Task: estimate the r2SCAN molecular dynamics result for the S primary knock-on atom (PKA) in moly disulfide (2H polytype, 3-fold Mo-coordinated, 150-atom supercell at 0 K, r2SCAN+rVV10 lattice constants, recoil along [-0.18 -0.82 1 0.12], 50° from the nearest bond direction, impact parameter 0.8 Å to the Mo atom 3.9 Å ahead, single trajectory at a 24.8 eV recoil).
Answer: final number of molybdenum vacancies (V_Mo) 0.00, final number of sulfur vacancies (V_S) 1, final N_int + N_off-site + N_antisite 1, number of atoms relocated to another lattice site of their own species 0.00 and final PKA displacement 4.1 Å